DFT results

- C10H8I2N2Pd [C2/c]: DFT-HSE06 (remark: doubtful) hole effective mass mh* harmonically averaged over directions 3.328 m_e